DFT results

Crystal & Case & Method & Remark & Result \\
\hline
CHC overlayer on ZrSi$_{2}$(021) (Si termination, c < a < b) & surface cell area 0.92 nm² & optB88-vdW//rev-vdW-DF2 & not checked against measurements; the surface itself rearranges & mean energy of formation per adsorbate from CH$_{4}$(g) and H$_{2}$(g) at 9.8 per nm² 3.12 eV; mean energy of formation per adsorbate from CH$_{4}$(g) and H$_{2}$(g) at 12.0 per nm² 3.37 eV \\
pristine (010) facet of Pnma NiSi (smallest lattice constant b) & Cl atom (in Cl4Si2; bonded to Si, and to Ni of the surface) of reacted Si2Cl6 (split into Cl4Si2 (on Ni and Si) and 2 × Cl (on Si)), areal coverage of 0.89 per square nanometer & RPBE ΔSCF on r2SCAN+rVV10 geometries & its lab check passed, but had no case like this; the thin slab distorts; the surface is metastable, as it has a lower form; other products may be lower & binding energy E$_{b}$ of the chlorine 2p3/2 level with respect to the Fermi energy after calibration to one experimental line 199.04 eV \\